| formula | space group | case | theory | remark | A_iso(⁶⁹Ga) [MHz] | b(⁶⁹Ga) (axial hf term, A∥ = a + 2b) [MHz] |
|---|---|---|---|---|---|---|
| wurtzite GaN | P63mc | As on N's site next to Mn on Ga's site, charge +1, spin 3/2, about Cs symmetry, nucleus: Ga with 4 N at 1.91 to 1.97 Å, 2.84 Å from the atom with the most spin, mean of 2 alike | DD-PBE0 on HSE06 geometries | the isotropic part lacks core polarization | 13.5 | 1.03 |